DFT results

We ran HSE06 on Pd_Zr in HfZrO4 in P21, No. 4 (ordered phase of the alloy) (remark: less sure for a partly filled d or f shell; the host's gap may be too narrow) and found that its transition level ε(2+/0) measured from the VBM is 1.01 eV, its transition level ε(2+/0) measured down from the CBM is 4.72 eV, its transition level ε(0/−) measured from the VBM is 1.97 eV, its transition level ε(0/−) measured down from the CBM is 3.77 eV, its transition level ε(−/2−) measured from the VBM is 2.73 eV and its transition level ε(−/2−) measured down from the CBM is 3.00 eV.
When Cl on C's site next to vanadium (V, which isn't a vacancy) on Si's site in 4H-SiC in P63mc (on the quasi-cubic site of C and the quasi-cubic site of Si, net spin 2 μB at charge +2 and 3 μB at charge +1) is calculated with DD-r2SCAN (remark: the spin is unsure), the transition level ε(2+/+) measured from the VBM is 2.34 eV and the transition level ε(2+/+) measured down from the CBM is 1.16 eV.
We ran HISS on a nearest-neighbor S_O–H_i pair in m-HfO2 (3-fold Hf-coordinated O site, mean distance 2.08 Å, total magnetic moment 0 μB for q = +1 and 1 μB for q = 0) (remark: one charge is never the lowest (negative U); this method missed its lab check) and found that its transition level ε(+/0) measured from the VBM is 6.11 eV and its transition level ε(+/0) measured down from the CBM is 0.46 eV.
We ran DD-r2SCAN on a nearest-neighbor Cd_Ga–Zn_Ga pair in GaN (net spin moment: 1 μB for charge -1, 0 μB for charge -2, metastable defect configuration for charge -2) (remark: the pair isn't bound at some charges) and found that its transition level ε(−/2−) measured from the VBM is 1.53 eV and its transition level ε(−/2−) measured down from the CBM is 2.16 eV.
When a nearest-neighbor N_O–Zr_Al pair in sapphire (Al2O3) (lowest-energy configuration for each charge state) is calculated with DD-r2SCAN (remark: its two charges lie on unlike sites or axes; not checked against measurements), the transition level ε(+/0) measured from the VBM is 3.30 eV, the pressure coefficient of ε(+1/0) − E_V is -2 meV/GPa and the shift per unit pressure of the (+1/0) trap depth measured from the conduction band edge, E_C − E_T is 52 meV/GPa.